1. CoV3Ta2 in R-3m, Ti(V) defect, 1 in 12: rev-vdW-DF2 (remark: doubtful: it includes the strain energy of another functional's geometry) substitution energy 0.17 eV
2. CoRuNb, (11-20)-oriented film, about 8 Å thick, with Cu for the outermost Co: DFT (PBEsol) density of states within about 0.2 eV of the Fermi level 0.867 states/eV per atom
3. CoPt3Ni4 in Cm, Al substituting for Pt (site 3 of 3), 1 in 12: DFT (PBEsol) lattice constant a 15.14 Å, lattice constant b 3.690 Å, lattice constant c 3.597 Å, mean distance from the doped site to its 12 nearest neighbours 2.561 Å, change in volume per atom -0.681 %
4. AlGa3La in I4mm, (100) surface, 9.0 Å film: r2SCAN meta-GGA surface energy 0.70 J/m2
5. InMg2Ba6 in Fmmm, (100) surface, 9.1 Å film: BLYP (remark: doubtful: it includes the strain energy of another functional's geometry) surface energy 0.37 J/m2
6. AuPt6W in P4/mmm, Ga(Au) defect, 1 in 4: DFT (PBEsol) density of states within about 0.4 eV of the Fermi level 0.665 states/eV per atom
7. MgNaCsO2 in C2/c: DFT-LDA (remark: doubtful: it includes the strain energy of another functional's geometry) energy of formation -2.04 eV/atom
8. Zn5Pd6Mg in Cmmm: DFT (PBEsol) lowest optical phonon at the zone centre (negative if imaginary) 96.88 cm⁻¹
9. ZnRbP in P-6m2: MACE-MPA-0 (machine-learned potential) lowest optical phonon at the zone centre (negative if imaginary) 70.61 cm⁻¹
10. CrW2TaN4 in P1, neutral V(W) defect (site 2 of 2), 32-atom cell: DFT (PBEsol) mean outward shift of the defect site's first shell of neighbours 0.074 Å, largest shift of a host atom 0.166 Å
11. AgSeSTaO7 in Ama2: HSE06+D3 volume 14.3 Å³/atom
12. SnCs2Cl3Br in I4mm, (100) surface, 13.7 Å film: PBEsol+D3 electron affinity 2.42 eV
13. Fe2LaSi, (11-20)-oriented film, about 8 Å thick (on the ordered crystal's own axes): MS1 net moment 0.81 μB/atom
14. PtPdZn4 in C2/m, (100) surface, 4.1 Å film: DFT (PBEsol) (remark: doubtful) work function 3.64 eV
15. In2Te in C2/m, (001) surface, 18.5 Å film: HSE06 hybrid DFT work function 4.24 eV
16. ScPd6Sb in P4/mmm, As substituting for Sb, 1 in 4: rMS-RPBEl density of states within about 0.4 eV of the Fermi level 0.474 states/eV per atom